Simulation summary

ordered Zr0.5Ti0.5TaN2 (space group Pmm2), substitutional Hf impurity at the Zr site, at a (001) biaxial strain of -1% (ordered structure's axes), site fraction 1/4 / TPSS / density of electronic states g(E) within roughly 0.4 eV on either side of the Fermi level: 0.353 states/eV per atom
Sc2Zn (space group Pnma) / r2SCAN / density of electronic states g(E) within roughly 0.4 eV on either side of the Fermi level: 0.693 states/eV per atom
SnSi3C (space group Cm), neutral Si vacancy (site 4 of 6), 30-atom host supercell / PBEsol (remark: doubtful: this method may have relaxed the cell to another structure than the given one) / density of electronic states g(E) within roughly 0.4 eV on either side of the Fermi level: 0.161 states/eV per atom
BiSbTe3 (space group C2/m) / sX-LDA / density of electronic states g(E) within roughly 0.4 eV on either side of the Fermi level: 0.203 states/eV per atom
La2Rh3AuGa4 (space group P-4m2), neutral O interstitial, 30-atom host supercell / r2SCAN / density of electronic states g(E) within roughly 0.4 eV on either side of the Fermi level: 0.603 states/eV per atom
Y2PdAu3Al4 (space group P-4m2), substitutional Pt impurity at the Pd site, 1 out of 4 / LDA / density of electronic states g(E) within roughly 0.4 eV on either side of the Fermi level: 0.487 states/eV per atom
Zr2PdGe2 (space group C2/m), neutral Zr vacancy (15-fold site), 30-atom cell / r2SCAN / density of electronic states g(E) within roughly 0.4 eV on either side of the Fermi level: 0.480 states/eV per atom
Sc5N4 (space group R-3m) / HSE12s / density of electronic states g(E) within roughly 0.4 eV on either side of the Fermi level: 0.325 states/eV per atom
Au2Ag2GaSn7 (space group P1), middle pair / r2SCAN / density of electronic states g(E) within roughly 0.4 eV on either side of the Fermi level: 0.400 states/eV per atom / energy of the pair relative to the two isolated defects: -0.054 eV
TiPt6Ga (space group P4/mmm), neutral He interstitial, 32-atom host supercell / HSE06 / density of electronic states g(E) within roughly 0.4 eV on either side of the Fermi level: 0.367 states/eV per atom
Ba3ScPb2O9 (space group P-3m1) / HSE06 / density of electronic states g(E) within roughly 0.4 eV on either side of the Fermi level: 0.564 states/eV per atom
La3YPt8 (space group Cm), Ag substituting for Pt (site 1 of 4), 1 in 24 / LDA / density of electronic states g(E) within roughly 0.4 eV on either side of the Fermi level: 0.515 states/eV per atom
TaW3S7Te (space group P3m1) / rVV10 / density of electronic states g(E) within roughly 0.4 eV on either side of the Fermi level: 0.227 states/eV per atom
CrRu5 (space group P-62m) / revTPSS / density of electronic states g(E) within roughly 0.4 eV on either side of the Fermi level: 0.931 states/eV per atom
1T-vanadium(IV) selenide / LDA / density of electronic states g(E) within roughly 0.4 eV on either side of the Fermi level: 0.739 states/eV per atom / spin polarisation in the vicinity of the Fermi level: 15.56 % / maximum spin magnetic moment on a single atom: 0.682 μB
Fe4Pt3Ni7 (space group P4/mmm), substitutional Mn impurity at the Ni site (site 1 of 4), x_Mn = 7.14% / PBEsol / density of electronic states g(E) within roughly 0.4 eV on either side of the Fermi level: 1.080 states/eV per atom / spin polarisation in the vicinity of the Fermi level: -35.57 % / net spin magnetisation per cell: 34.53 μB / maximum spin magnetic moment on a single atom: 3.216 μB